Calculated properties

We ran DFT-r2SCAN on wolfram (space group No. 229) (in shear on (112) along [-1-11], other stresses relaxed) and found that its relative change in shear-plane spacing at 19.2% shear strain is 1.8 % and its relative change in shear-plane spacing at 21% shear strain is 2.0 %. We ran ωB97X-D3(BJ) on the gas-phase formation of Al(NH<sub>2</sub>NH)(CH<sub>3</sub>)<sub>2</sub> and HCl from Al(CH<sub>3</sub>)<sub>2</sub>Cl and N<sub>2</sub>H<sub>4</sub> by protonolysis and found that its reacting Al-Cl bond length in reactant 1 is 2.11 Å, its Al–Cl Mayer bond order in the first reactant (reacting bond) is 1.14, its Hirshfeld partial charge on the Al atom of the first reactant is 0.58 e, its reacting H-N bond distance in reactant 2 is 1.02 Å and its BO_Mayer(H–N) of the reacting bond in reactant 2 is 0.99. When the reaction O-H* + RuCp2 → O-Ru(C5H5)* + CpH (RuCp2 = bis(cyclopentadienyl)ruthenium) on β-Si<sub>3</sub>N<sub>4</sub>(0001) slab carrying 6.0 OH and 6.0 NH surface groups per nm² (1.50 nm² cell, gas at 10 Pa) is calculated with transition-state theory on r2SCAN+rVV10 (remark: not checked against measurements; the slab has a lower form), the Arrhenius desorption energy E<sub>des</sub> of the gaseous product, T = 250 °C is 1.51 eV, the log10 A (s⁻¹) for desorption of the gaseous product at 250 °C is 19.0 and the decadic logarithm of the rate constant for release of the gaseous product from the surface in s⁻¹ at 250 °C is 4.4. We ran ωB97M-V without VV10//ωB97X-D3(BJ) on gaseous GaCl2(OCH2CF3) (name: dichloro(2,2,2-trifluoroethoxo)gallium) (remark: not checked against measurements) and found that its orientationally averaged static electronic polarizability is 12.4 Å3. We ran ωB97M-V//ωB97X-D3(BJ) on the protolytic cleavage of a ligand from TiF<sub>4</sub> by CH<sub>3</sub>CH(CH<sub>3</sub>)OH yielding Ti(CH<sub>3</sub>CH(CH<sub>3</sub>)O)F<sub>3</sub> and HF in the gas phase (remark: this method missed its lab check on transition metals' reaction enthalpies) and found that its Δ<sub>r</sub>H(298 K) is 17.1 kJ/mol, its Gibbs free energy of the products relative to the reactants at 100 °C and 1 bar is 22.5 kJ/mol, its Gibbs free energy of the products relative to the reactants at 200 °C and 1 bar is 24.9 kJ/mol, its Gibbs free energy of the products relative to the reactants at 300 °C and 1 bar is 27.3 kJ/mol and its Gibbs free energy of the products relative to the reactants at 400 °C and 1 bar is 29.8 kJ/mol. When an arsenic substitutional on nitrogen in wurtzite aluminium nitride (space group No. 186) (charge +2, spin 1, about Cs symmetry, nucleus: Al with 3 N at 1.83 to 1.85 Å and 1 As at 2.37 Å, 2.37 Å from the atom with the most spin, mean of 2 alike) is calculated with r2SCAN on HSE06 geometries, the ²⁷Al C<sub>Q</sub> is 16.1 MHz and the Voronoi spin population of the atom is 0.069 electrons. When removal of one neutral chlorine atom from MoFCl<sub>3</sub>⁺ in vacuum to leave MoFCl<sub>2</sub>⁺ is calculated with ωB97M-V//ωB97X-D3(BJ) (remark: not checked against measurements), the ΔE of dissociation at 0 K is 3.36 eV. We ran HSE06 on r2SCAN+rVV10 geometries on yttrium-doped Hf<sub>0.5</sub>Zr<sub>0.5</sub>O<sub>2</sub> in the polar Pca2_1 phase, Y on 6.25% of cation sites with compensating V_O on 1.56% of O sites ((001) film at -2% biaxial strain, one quasi-random Hf15Zr15Y2O63 cell, uniform polarization reversal with the polar and spacer layers swapping roles) and found that its calculated band-gap energy (at the transition state) is 5.17 eV.